| crystal | system | functional | remark | mean interplanar spacing of cation planes 1 and 2 over both film surfaces, indexed from each surface inwards [Å] | mean interplanar spacing of cation planes 2 and 3 over both film surfaces, indexed from each surface inwards [Å] | mean interplanar spacing of cation planes 3 and 4 over both film surfaces, indexed from each surface inwards [Å] | mean interplanar spacing of cation planes 4 and 5 over both film surfaces, indexed from each surface inwards [Å] |
|---|---|---|---|---|---|---|---|
| isolated slab with 8 metal-atom layers built from bulk P21/c HfO2 in the (-101) orientation | with 1 adsorbed HF per face in a 35 Å² surface unit cell | r2SCAN+rVV10 | not checked against measurements | 1.857 | 2.040 | 1.976 | 1.968 |